Computed values

crystal & space group & system & theory & remark & result \\
\hline
the aqueous cleavage of the Ti-N bond of Ti(OH)3-NH2 (a cluster model of the oxidised surface of a nitride of Ti) by HCl & - & 3 further explicit waters, etchant at 1 mol/L, its parts already together, a path on which the metal first binds the new group & ωB97M-V/SMD//B3LYP-D4 & this method missed its lab check; includes the metal's uptake of water; the metal may hold too few waters & electronic energy of the first transition state relative to the separated reactants (Ti-Cl forms) -92.0 kJ/mol; electronic energy of the intermediate relative to the separated reactants (with the bond whole and a new group other than water on the metal) -109.8 kJ/mol; electronic energy of the second transition state relative to the separated reactants (Ti-N breaks) -71.9 kJ/mol \\
β-Si3N4(10-10) slab with 6.8 HBr adsorbed per nm² of its initially bare face & - & surface area of 1.32 nm² per cell & r2SCAN+rVV10 & a rebuilt layer, which a real surface needn't reach; from a provisional projection & mean ICOHP of the intact back bonds to N before the modification (surface Si bonded to 1 Br of the added atoms) -9.36 eV; mean ICOHP of the intact back bonds to N after the modification (surface Si bonded to 1 Br of the added atoms) -8.18 eV \\
Ge(111), with one H on each top Ge atom & - & etch step (*Ge)GeI3 + I(g) → *Ge• + GeI4(g) (I• breaking the last Ge-Ge back bond), 1.25 nm² cell & HSE06-D3(BJ)//r2SCAN+rVV10 with a ωB97M-V cluster correction & not checked against measurements; without the halogen atom's spin-orbit coupling & adsorption energy before reaction (negative if bound) -0.45 eV \\
bixbyite In2O3 & Ia-3 & Mg on In's site next to Sn on In's site, charge +1, spin 1/2, on the In site with 6 O at a mean 2.18 Å and the In site with 6 O at a mean 2.19 Å, about C1 symmetry, nucleus: Sn with 6 O at 2.06 to 2.10 Å, part of the defect, 5.13 Å from the atom with the most spin & HSE & the isotropic part lacks core polarization & isotropic ¹¹⁹Sn hyperfine coupling a 3.54 MHz; axial ¹¹⁹Sn hyperfine coupling b (A∥ = a + 2b) -0.27 MHz \\
zirconium(IV) silicate & I4_1/amd & rhenium-on-silicon substitution (Re_Si), chemical potentials referenced to the elemental phases & rev-vdW-DF2 with HSE06 band edges & not checked against measurements & formation energy with Fermi level in mid gap 7.33 eV; most stable charge with Fermi level in mid gap 1 e \\
anatase polymorph of TiO2 with substitution of 1 Ti by V and 1 O by N in every 16 formula units & - & most stable configuration found, fully relaxed, Pm symmetry, ideal anatase axes, a ≤ b & PBEsol on r2SCAN+rVV10 geometries & not checked against measurements & mean Born effective charge of O along a -3.36 e; mean Born effective charge of O along b -3.10 e; mean Born effective charge of O along c -2.89 e; mean Born effective charge of N along a -0.94 e; mean Born effective charge of N along b -4.85 e; mean Born effective charge of N along c -2.19 e \\
dissociation of adsorbed HfF4 into adsorbed HfF3 and F on the Hf/N-terminated HfN(100) surface & - & - & harmonic transition-state theory on optB88-vdW//rev-vdW-DF2 & the same calculation in rev-vdW-DF2 missed its lab check on barriers & log10 of the forward rate constant in s⁻¹ (200 °C) 0.3; log10 of the forward rate constant in s⁻¹ (300 °C) 2.5; log10 of the forward rate constant in s⁻¹ (400 °C) 4.1; log10 of the backward rate constant in s⁻¹ (300 °C, per site at unit coverages) 4.9; log10 of the reaction probability per collision from the gas (300 °C) 0.0 \\
clean Si(100) surface with the p(2×2) buckled-dimer reconstruction & - & one impact of a neutral 25 eV F atom, normal incidence, aimed 0.1 Å from the topmost Si atom, impact parameters 0.10 Å to top-layer Si and 1.82 Å to Si lying 1.4 Å below the top, slab temperature 0 K, depth measured from the topmost host atom (negative above it) & r2SCAN molecular dynamics & the pseudopotentials make the closest collision's repulsion too low; one trajectory, not a mean & distance from the projectile to its nearest atom (at 39.8 fs) 3.38 Å \\
carborundum & F-43m & primary knock-on carbon atom, [-0.2 -1 -0.57] recoil in a 184-atom cell at 0 K, 4-fold Si coordination, launched 29° from the vector to a bonded neighbour, initial line of flight passing 0.9 Å from the Si atom 1.6 Å ahead & r2SCAN molecular dynamics & - & farthest excursion of the struck atom (after a recoil of 11.9 eV) 1.03 Å; farthest excursion of the struck atom (after a recoil of 17.2 eV) 1.76 Å; farthest excursion of the struck atom (after a recoil of 20.6 eV) 2.70 Å; farthest excursion of the struck atom (after a recoil of 24.8 eV) 2.95 Å; farthest excursion of the struck atom (after a recoil of 29.7 eV) 3.03 Å; farthest excursion of the struck atom (after a recoil of 32.6 eV) 2.77 Å \\
the aqueous cleavage of the Si-O bond of Si(OH)3-OC(O)CH3 (a cluster model of deposited SiO2) by acid hydrolysis with H3O⁺ & - & 3 further explicit waters, etchant at 1 mol/L, associative path & LC-ωPBE-D3(BJ)/SMD//B3LYP-D4 & this method missed its lab check; probably too high, as the hydronium must stay beside the bond & Gibbs energy barrier at 25 °C (largest rise from the reactants or any minimum reached first) 65.6 kJ/mol; log10 of the Eyring rate per bond in s⁻¹ (25 °C, 1 mol/L of etchant) 1.3 \\
aqueous [Pb(C6H4O7)(H2O)]²⁻ & - & distorted seesaw, singlet, ligand bound by 1 alcohol O and 2 carboxyl O; ligand, in any protonation state: citrate & ωB97M-V/SMD//B3LYP-D4 with no outer waters & - & HOMO energy -8.933 eV; LUMO energy (may be a diffuse state) 0.867 eV; continuum solvation energy -844.6 kJ/mol; dipole moment (about the center of mass) 23.78 D \\
a-WO3 & - & reaction W-O + NH3 → W-NH2 + H-O of one molecule with one W-O bond, typical-bond average, N = 3 & PBE0-D3(BJ) on r2SCAN+rVV10 geometries & barely checked against measurements; a learned potential made the glass; its cells are open ones, with large voids; probably about 0.2 eV too low, to judge by coupled cluster on molecules; the search is unsure in glasses with a metal; at some sites the attacked bond doesn't fully break & transition-state energy (relative to the free gas and the empty glass) 0.83 eV \\
amorphous In-Ga-Zn oxide (In:Ga:Zn = 1:1:4) & - & Zn atom (bonded to 5 O; 3.99 Å from the defect) at interstitial H (charge -1; as H on metal; nearest metals In at 1.8 Å, In at 2.1 Å, Zn at 2.2 Å, Zn at 2.4 Å and Zn at 3.2 Å) & LAK on r2SCAN geometries & such values missed their lab check; a learned potential made the glass; usually not the lowest form at this charge & quadrupole coupling C_Q of ⁶⁷Zn -13.0 MHz \\
GaN(0001) with Cl:Ga(top) = 3:4 & - & ligand transfer Cl* + Zn(C2H5)2 → C2H5* + ZnCl(C2H5), which hands C2H5 to a top Ga atom (originally bonded to 3 N and 2 Cl), surface area of 1.05 nm² per cell & RPBE//r2SCAN+rVV10 & not checked against measurements; other bonds change too; the polar slab has an unscreened field & reaction energy (from the separated reactants to the separated products) -0.02 eV; desorption energy of the gaseous product -1.20 eV \\
hexagonal lanthanum sesquioxide & - & zirconium-aluminum pair (Zr_La–Al_La), charge -1, C1 symmetry, local vibrational mode: the highest of 4 found about its light atoms, mainly a stretch of O-Al & HSE06 at r2SCAN's lattice & its lab check passed, but had no case like this & harmonic wavenumber 729 cm-1 \\
Ni(CH3CH(CH2)CH3)(tmeda)Cl adsorbed on Al-terminated NiAl(100) & - & tmeda: tetramethylethylenediamine & RPBE//rev-vdW-DF2 & the same calculation in rev-vdW-DF2 missed its lab check; some starts fell apart, so it may be short-lived & formation energy (against Ni(s), CH4(g), NH3(g), HCl(g) and H2(g)) 10.67 eV \\
substitutional oxygen pair on neighboring Se sites in opposite sublayers of substrate-free monolayer MoSe2 (2H phase) & - & - & r2SCAN+rVV10 & a lower bound, as the guest's own compounds aren't counted; not checked against measurements & formation energy when neutral (Mo-rich, with O from O2 gas) -5.34 eV; formation energy when neutral (Se-rich, with O from O2 gas) -3.30 eV \\
one neon atom on suspended graphene containing a single carbon vacancy & - & - & RPBE-D3(0) on r2SCAN+rVV10 geometries & r2SCAN+rVV10 missed its lab check on the few such cases measured; a lower path may be missing; partly strain, at r2SCAN+rVV10's lattice constant & energy relative to the free gas (at the transition state for passing through) 6.80 eV; barrier to pass through the sheet from its physisorption well 6.83 eV \\
reaction Rh(hfac)(CO)2(g) + AlH3(N(CH3)3)(g) → Rh(s) + AlH2(hfac)(g) + N(CH3)3(g) + 2 CO(g) + 1/2 H2(g) & - & hfac: hexafluoroacetylacetonate & RPBE//rev-vdW-DF2 & this method missed its lab check, putting depositions too far uphill & electronic reaction energy 0.20 eV; reaction free energy with each gas at 1 bar (200 °C) -1.66 eV; reaction free energy with each gas at 1 bar (300 °C) -2.01 eV; reaction free energy with each gas at 1 bar (400 °C) -2.36 eV \\
amorphous indium zinc oxide with an atomic In:Zn ratio of 1:3 & - & Zn atom (bonded to 4 O; 2.95 Å from the defect) at interstitial H (charge -1; as a hydroxyl; nearest metals In at 2.6 Å, Zn at 2.7 Å, In at 2.7 Å, Zn at 2.9 Å and Zn at 2.9 Å) & r²SCAN & not checked against measurements; a learned potential made the glass; it may ionize in a larger cell; metals trap two of the electrons, and in HSE06 such forms are almost never as stable as charge +1; includes a lasting rearrangement of the glass; without the cell's charged background, about 0.2 eV higher per unit of positive charge; with the core hole its sign may differ & initial-state Zn 1s binding-energy shift (relative to its element's mean in the defect-free film) 0.38 eV; initial-state Zn 1s binding-energy shift (relative to the same atom without the defect) 0.54 eV \\
RhCl3 adsorbed on Si-terminated MnP-type RhSi(011) (axes b < a < c) precovered with 7.6 CH3 per nm² & - & in-plane cell area 1.58 nm² & optB88-vdW//rev-vdW-DF2 & the same calculation in rev-vdW-DF2 missed its lab check on clean surfaces; the layer rearranges into a higher form than its reference, and a lower one may exist; the search may have missed a lower arrangement of the layer & adsorption energy (negative if bound) -2.36 eV \\
Au(111) slab, initially bare, with Cl surface coverage of 10.3 atoms per square nanometre & - & surface area of 0.87 nm² per cell & r2SCAN+rVV10 & a rebuilt layer, which a real surface needn't reach & number of broken back bonds in the cell 9 \\
substitutional Na on the Nb site in amorphous Ni60Nb40 & - & mean across local environments, one per site & r²SCAN & not checked against measurements; a learned potential made the glass; only 2 sites gave a value & substitution energy (against bulk Na and bulk Nb) 2.21 eV \\
aminated m-HfO2(001) with 3.8 bridging NH2/nm² and 3.8 bridging OH/nm² & - & N atom (in C8H25N4Sn; bonded to 2 C and Sn, and to Hf of the surface) of reacted Sn(NMe2)4 (turned into C8H25N4Sn (with H from the slab, on Hf and N)), adsorption density 0.95 nm⁻² & r2SCAN+rVV10 & the surface is metastable, as it has a lower form; other products may be lower & bond length N-C 1.47 Å; bond length N-Sn 2.13 Å; bond length N-Hf (to the surface) 2.80 Å; height above the adsorbate-free surface's top heavy atom 1.3 Å \\